First-principles data

| formula | symmetry | case | method | lowest optical phonon at the zone centre (negative if imaginary) [cm⁻¹] |
|---|---|---|---|---|
| AgIn3As2S2 | P-4m2, no. 115 | at 1.5 GPa | DFT-LDA | 29.74 |